Computed values

Formula & Case & Method & Minimum nonbonded Cl(ads)···Ga(surf) distance [angstrom] & Maximum adsorption-induced Si–Cl bond length change [angstrom] \\
\hline
SiMe3Cl adsorbed on GaAs(100)-(2×2), ending in As-S pairs & coverage 0.78 per nm², intact & r2SCAN+rVV10 & 3.45 & 0.029 \\